At the Ziman's formula (on r2SCAN's electron-phonon coupling, with PBEsol's spin-orbit correction) level, HfTa3C4 in R-3m (spin-orbit: if heavy) shows a relative increase in electron-phonon resistivity with temperature at 300 K in r²SCAN (spin-orbit correction included, if any) of 0.403 % per K.
At the Ziman's formula (on r2SCAN's electron-phonon coupling, with PBEsol's spin-orbit correction) level, Sc2SiTe in R-3m shows a relative increase in electron-phonon resistivity with temperature at 300 K in r²SCAN (spin-orbit correction included, if any) of 0.394 % per K.
According to Ziman's formula (on r2SCAN's electron-phonon coupling, with PBEsol's spin-orbit correction), Lu2C in R-3m has a relative increase in electron-phonon resistivity with temperature at 300 K in r²SCAN (spin-orbit correction included, if any) of 0.384 % per K.
At the Ziman's formula (on r2SCAN's electron-phonon coupling, with PBEsol's spin-orbit correction) level, MgIr2Be2 in P4/mbm shows a relative increase in electron-phonon resistivity with temperature at 300 K in r²SCAN (spin-orbit correction included, if any) of 0.361 % per K.